Calculated properties

At the r²SCAN, from the optical spectrum level, CaHfZrN3 (P3m1) shows a free-carrier plasma frequency ωp of 4.39 eV. At the r²SCAN, from the optical spectrum level, Pd6Te (R-3m) shows a free-carrier plasma frequency ωp of 4.63 eV. At the r²SCAN, from the optical spectrum level, Nb2WO6 (P42/mnm) shows a free-carrier plasma frequency ωp of 3.94 eV. According to r²SCAN, from the optical spectrum, LiPt2Al4 (R-3m) has a free-carrier plasma frequency ωp of 7.58 eV.